Calculated properties

compound	space group	theory	DOS within ~0.2 eV of E_F [states/eV per atom]
Nb2TiWC4	P3m1	DFT (LDA)	0.546